DFT results

In11Cu9Se20 (space group I-4, no. 82) was studied in r2SCAN+rVV10, where its VB1–VB2 splitting equals 0.90 eV.
La2SeF4 (space group R-3m, no. 166) was studied in DFT (r2SCAN), where its VB1–VB2 splitting equals 0.00 eV.
HfGeSe6 (space group C2/m, no. 12) was studied in r2SCAN+rVV10, where its VB1–VB2 splitting equals 0.31 eV.
Within DFT (r2SCAN), Ag2CrO4 (silver chromate) (space group Fd-3m, no. 227) is found to have a VB1–VB2 splitting of 0.00 eV.
Within DFT (r2SCAN), Ti2La2SiO9 (space group C2/m, no. 12) is found to have a VB1–VB2 splitting of 0.00 eV.
Within r2SCAN+rVV10, K2SeBr6 (space group P4/mnc) is found to have a VB1–VB2 splitting of 0.00 eV.
BiNdNa2S4 (space group P2/m, no. 10) was studied in DFT (r2SCAN), where its VB1–VB2 splitting equals 0.80 eV.
WCaBa2N4 (space group Pbca, no. 61) was studied in DFT (r2SCAN), where its VB1–VB2 splitting equals 0.00 eV.
Sn3PS4Cl3 (space group R3, no. 146) was studied in r2SCAN+rVV10, where its VB1–VB2 splitting equals 0.08 eV.
Within r2SCAN+rVV10, ZnN2F2 (space group P-3m1, no. 164) is found to have a VB1–VB2 splitting of 0.00 eV.
ordered Cs0.2K0.8Cl (space group Immm, no. 71) was studied in r2SCAN+rVV10, where its VB1–VB2 splitting equals 0.01 eV.
Within DFT (r2SCAN), AgGaAl4S8 (space group P-42m) is found to have a VB1–VB2 splitting of 0.00 eV.
Rb2CsOCl (space group Amm2, no. 38) was studied in r2SCAN+rVV10, where its VB1–VB2 splitting equals 0.11 eV.
Within r2SCAN+rVV10, ZnSr2SbAs (space group Cmc2_1, no. 36) is found to have a VB1–VB2 splitting of 0.14 eV.
Sr3AsP (space group P21/c) was studied in r2SCAN+rVV10, where its VB1–VB2 splitting equals 0.00 eV.
Within DFT (r2SCAN), InAgSiS4 (space group I-4, no. 82) is found to have a VB1–VB2 splitting of 0.29 eV.